bare (110)-oriented tungsten surface, surface W atom (bonded to 10 W, and to N and C of the adsorbate; 0.1 Å above the adsorbate-free surface's top heavy atom) beside reacted Hf(NMe2)4 (split into C8H23HfN4 (on W) and H (on W)), coverage = 0.88/nm2 / PBEsol ΔSCF on r²SCAN+rVV10 geometries (remark: its lab check passed, but had no case like this; other products may be lower) / binding energy E_b of the tungsten 4f7/2 level with respect to the Fermi energy after calibration to one experimental line: 31.41 eV / W 4f7/2 binding energy shift relative to the substrate peak: 0.02 eV